{"compound": "α-cristobalite SiO2(101) with 4.9 single silanols per nm²", "system": "surface O atom (bonded to Si, and to Mo of the adsorbate; 0.3 Å below the adsorbate-free surface's top heavy atom) beside the adsorbed product of the step O-MoCl3(OH)* + H2O → O-MoCl2(OH)2* + HCl (earlier: MoCl5 binds at O-H and loses Cl as HCl, then H2O replaces the grafted group's Cl with OH, releasing HCl), coverage 0.61 per nm²", "method": "PBEsol ΔSCF on r2SCAN+rVV10 geometries", "remark": "its lab check passed, but had no case like this; the product may have lower forms", "core-level O 1s binding energy (from the vacuum level of the adsorbate-free surface, calibrated to one measured line) [eV]": 538.24, "core-level O 1s binding-energy shift (relative to the substrate's own line) [eV]": 0.30}